DFT results

compound & case & method & remark & q_IAO(Al) in the ground state [e] \\
\hline
a-ZrO₂-coated a-Al₂O₃ & Al atom (bonded to 4 O at 1.72 to 2.08 Å; 1.8 Å from the defect's centre; 1.6 Å into the amorphous Al2O3 from the interface) at an O vacancy (charge 0; 2.0 Å into the amorphous Al2O3 from the interface) in a stack & HSE06 & one small model of the interface & 0.96 \\
a-Al₂O₃-coated a-InGa₃Zn₂O₈ & Al atom (bonded to 5 O at 1.81 to 2.11 Å; 2.0 Å from the defect's centre; 2.5 Å into the amorphous Al2O3 from the interface) at an O vacancy (charge 0; 1.9 Å into the amorphous Al2O3 from the interface) in a stack & HSE06 & one small model of the interface & 1.21 \\